{"compound": "Al3Ir", "space_group": "#194", "system": "Na3As structure, under uniaxial tensile stress along [0001]", "method": "DFT-r2SCAN", "remark": "not checked against measurements", "engineering strain corresponding to the ideal tensile strength [%]": 15}
{"compound": "RuSi", "space_group": "#221", "system": "stretched along [210], otherwise unconstrained", "method": "DFT-r2SCAN", "remark": "not checked against measurements; in r2SCAN an instability sets in before the peak", "engineering strain corresponding to the ideal tensile strength [%]": 20}
{"compound": "TaN", "space_group": "P-62m", "system": "ε-phase structure, in tension along [0001], other stresses relaxed", "method": "RPBE", "remark": "not checked against measurements; in r2SCAN an instability sets in before the peak", "engineering strain corresponding to the ideal tensile strength [%]": 32.5}
{"compound": "TaC", "space_group": "Fm-3m", "system": "in tension along [110], other stresses relaxed", "method": "RPBE", "remark": "not checked against measurements; in r2SCAN an instability sets in before the peak", "engineering strain corresponding to the ideal tensile strength [%]": 35}
{"compound": "RhAl", "space_group": "Pm-3m", "system": "in tension along [100], other stresses relaxed", "method": "DFT-r2SCAN", "remark": "not checked against measurements; in r2SCAN an instability sets in before the peak", "engineering strain corresponding to the ideal tensile strength [%]": 55}
{"compound": "Ag", "space_group": "#225", "system": "stretched along [100], otherwise unconstrained", "method": "DFT-PBEsol", "remark": "not checked against measurements; in r2SCAN an instability sets in before the peak", "engineering strain corresponding to the ideal tensile strength [%]": 35}
{"compound": "Mo2C", "space_group": "#60", "system": "ζ-Fe2N type, a < c < b, tensile σ along [001] only, all other stress components zero", "method": "DFT-r2SCAN", "remark": "not checked against measurements; in r2SCAN an instability sets in before the peak", "engineering strain corresponding to the ideal tensile strength [%]": 20}
{"compound": "NbSi2", "space_group": "#180", "system": "C40-type, [0001] tensile loading, transverse and shear stresses relaxed", "method": "DFT-r2SCAN", "remark": "not checked against measurements; in r2SCAN an instability sets in before the peak", "engineering strain corresponding to the ideal tensile strength [%]": 20}